Simulation summary

formula  space group  theory  result
Lu₂O₅Zr  Cmcm  r2SCAN  mean linear thermal expansion coefficient at 300 K within the full quasi-harmonic approximation (r2SCAN) 4.1 10⁻⁶/K; absolute ratio of negative- to positive-Grüneisen mode contributions to thermal expansion at 300 K, calculated with r²SCAN 20 %; min. directional CLTE (r2SCAN, 300 K) 3.0 10⁻⁶/K; largest principal value of the r²SCAN thermal expansion tensor at 300 K 5.1 10⁻⁶/K
Ta4Ru2C  Fd-3m  r2SCAN  mean linear thermal expansion coefficient at 300 K within the full quasi-harmonic approximation (r2SCAN) 5.7 10⁻⁶/K; absolute ratio of negative- to positive-Grüneisen mode contributions to thermal expansion at 300 K, calculated with r²SCAN 0.00 %; thermal stress coefficient on Si (CTE from r2SCAN) 1.21 MPa/K
C₆Na  P6/mmm  r2SCAN+rVV10  mean linear thermal expansion coefficient at 300 K within the full quasi-harmonic approximation (r2SCAN) 23.9 10⁻⁶/K; absolute ratio of negative- to positive-Grüneisen mode contributions to thermal expansion at 300 K, calculated with r²SCAN 1 %; Eα² at 300 K (Young's modulus E, mean linear CTE α from dispersion-corrected r2SCAN) 81.5 J/(m³ K²)
MnNiZn  Cmcm  r2SCAN  mean linear thermal expansion coefficient at 300 K within the full quasi-harmonic approximation (r2SCAN) 16.0 10⁻⁶/K; absolute ratio of negative- to positive-Grüneisen mode contributions to thermal expansion at 300 K, calculated with r²SCAN 0.00 %
Os₁₅PdSi₁₆  R3  r2SCAN  mean linear thermal expansion coefficient at 300 K within the full quasi-harmonic approximation (r2SCAN) 4.5 10⁻⁶/K; absolute ratio of negative- to positive-Grüneisen mode contributions to thermal expansion at 300 K, calculated with r²SCAN 0.00 %
O₆Pt₂Ti  P4₂/mnm  r2SCAN  mean linear thermal expansion coefficient at 300 K within the full quasi-harmonic approximation (r2SCAN) 3.4 10⁻⁶/K; absolute ratio of negative- to positive-Grüneisen mode contributions to thermal expansion at 300 K, calculated with r²SCAN 9 %; r2SCAN-calculated κ_ph/CLTE at T = 300 K 8.32 MW/m
Be6SiO8  I-42m  r2SCAN  mean linear thermal expansion coefficient at 300 K within the full quasi-harmonic approximation (r2SCAN) 4.9 10⁻⁶/K; absolute ratio of negative- to positive-Grüneisen mode contributions to thermal expansion at 300 K, calculated with r²SCAN 0.00 %; r2SCAN-calculated κ_ph/CLTE at T = 300 K 20.94 MW/m
BeSiSr  P6₃/mmc  r2SCAN  mean linear thermal expansion coefficient at 300 K within the full quasi-harmonic approximation (r2SCAN) 12.1 10⁻⁶/K; absolute ratio of negative- to positive-Grüneisen mode contributions to thermal expansion at 300 K, calculated with r²SCAN 0.00 %
B₂IrRh  P-6m2  r2SCAN  mean linear thermal expansion coefficient at 300 K within the full quasi-harmonic approximation (r2SCAN) 8.1 10⁻⁶/K; absolute ratio of negative- to positive-Grüneisen mode contributions to thermal expansion at 300 K, calculated with r²SCAN 0.00 %; r2SCAN mismatch in average coefficient of linear thermal expansion over 300–1000 K against a target of 8 × 10⁻⁶/K 1 10⁻⁶/K
Br₅ILu₂  F222  r2SCAN  mean linear thermal expansion coefficient at 300 K within the full quasi-harmonic approximation (r2SCAN) 21.8 10⁻⁶/K; absolute ratio of negative- to positive-Grüneisen mode contributions to thermal expansion at 300 K, calculated with r²SCAN 2 %
BeSiN2  P-4m2  r2SCAN  mean linear thermal expansion coefficient at 300 K within the full quasi-harmonic approximation (r2SCAN) 3.1 10⁻⁶/K; absolute ratio of negative- to positive-Grüneisen mode contributions to thermal expansion at 300 K, calculated with r²SCAN 0.00 %; min. directional CLTE (r2SCAN, 300 K) 2.7 10⁻⁶/K; largest principal value of the r²SCAN thermal expansion tensor at 300 K 3.9 10⁻⁶/K
ZnRh2O4  Fd-3m  r2SCAN  mean linear thermal expansion coefficient at 300 K within the full quasi-harmonic approximation (r2SCAN) 5.3 10⁻⁶/K; absolute ratio of negative- to positive-Grüneisen mode contributions to thermal expansion at 300 K, calculated with r²SCAN 3 %